DFT results

Crystal  Symmetry  Functional  Result
Sn(OH)Br  C2/m  r2SCAN+rVV10  CB effective mass mn* within the layers 0.31 m_0; electron effective mass mn* (density of states) 0.64 m_0; conduction-band effective DOS at 300 K 1.3e+19 cm^-3; spacing of the two lowest CBs 0.24 eV; hole effective mass mh* 0.87 m_0; in-plane hole effective mass 0.67 m_0
TlNbH2Cl8  P-1  r2SCAN+rVV10  CB effective mass mn* within the layers 2.4 m_0; electron effective mass mn* (density of states) 4.4 m_0; conduction-band effective DOS at 300 K 2.3e+20 cm^-3; spacing of the two lowest CBs 0.01 eV; hole effective mass mh* 2.6 m_0; in-plane hole effective mass 1.9 m_0
PtVS4  P1, #1  r2SCAN+rVV10  CB effective mass mn* within the layers 0.89 m_0; electron effective mass mn* (density of states) 2.6 m_0; conduction-band effective DOS at 300 K 1.1e+20 cm^-3; energy separation to the next conduction band of the same spin 0.52 eV; hole effective mass mh* 1.7 m_0; in-plane hole effective mass 1.3 m_0
PbV(OH)2F3  P-1, #2  r2SCAN+U+rVV10  CB effective mass mn* within the layers 42 m_0; electron effective mass mn* (density of states) 22 m_0; conduction-band effective DOS at 300 K 2.7e+21 cm^-3; energy separation to the next conduction band of the same spin 0.00 eV; hole effective mass mh* 9.8 m_0; in-plane hole effective mass 6.7 m_0
InICl2  C2/m, #12  r2SCAN+rVV10  CB effective mass mn* within the layers 1.3 m_0; electron effective mass mn* (density of states) 1.9 m_0; conduction-band effective DOS at 300 K 6.4e+19 cm^-3; spacing of the two lowest CBs 0.26 eV; hole effective mass mh* 1.9 m_0; in-plane hole effective mass 2.3 m_0
Cu2MoO4(SeO3)  P2_1/c, #14  r2SCAN+rVV10  CB effective mass mn* within the layers 7.1 m_0; electron effective mass mn* (density of states) 11 m_0; conduction-band effective DOS at 300 K 9.8e+20 cm^-3; energy separation to the next conduction band of the same spin 0.02 eV; hole effective mass mh* 9.2 m_0; in-plane hole effective mass 10 m_0
C4H6CuO6  P2_1/c, #14  r2SCAN+rVV10  CB effective mass mn* within the layers 17 m_0; electron effective mass mn* (density of states) 11 m_0; conduction-band effective DOS at 300 K 9.3e+20 cm^-3; energy separation to the next conduction band of the same spin 0.00 eV; absolute energy difference between the majority- and minority-spin conduction band edges 2.78 eV; hole effective mass mh* 9.1 m_0
Mn3FeCl8  C2/m, #12  r2SCAN+U+rVV10  CB effective mass mn* within the layers 3.2 m_0; electron effective mass mn* (density of states) 8.1 m_0; conduction-band effective DOS at 300 K 5.8e+20 cm^-3; energy separation to the next conduction band of the same spin 0.18 eV; hole effective mass mh* 9.8 m_0; in-plane hole effective mass 6.6 m_0